Simulation summary

At the level of a mean-field microkinetic model on rev-vdW-DF2 (worse than guessing on published processes), thermal atomic layer deposition of Ni on Ni(111) using Ni(iPr-dad)2 followed by O2 and then CH3OH (doses: 10 Pa for 2 s then 100 Pa for 10 s then 100 Pa for 10 s, with 5 s purges, iPr-dad: 1,4-diisopropyl-1,4-diazabutadiene) (remark: this model missed its lab check; may miss an oxide, with no Hubbard U; the model has no sink for the precursor's carbon, so any that stays limits growth; saturation is unsure, as dense layers rebuild the surface; no growth of Ni, with solid C favoured; that may be false, as this functional puts deposition too far uphill) shows a net per-cycle Ni growth at 100 °C of 0.00 atoms/nm². According to a mean-field microkinetic model on rev-vdW-DF2 (worse than guessing on published processes), three-step thermal ALD of NiSi on Ni,Si-terminated NiSi (010) (b < a < c) with NiCl2 first, Si2Cl6 second and H2 third (doses: 10 Pa for 2 s then 100 Pa for 10 s then 100 Pa for 10 s, with 5 s purges) (remark: this model missed its lab check; growth may be false or begin too cold, as the functionals may put it too far downhill; growth from the precursor alone may be false; saturation is unsure, as dense layers rebuild the surface; unlimited, CVD-like growth from an endless supply of gas, off the film's composition, with solid NiCl2 favoured; the amount may depend on the film's assumed reach) has a net per-cycle Ni growth at 300 °C of 24 atoms/nm² and a net per-cycle Si growth at 300 °C of 12 atoms/nm².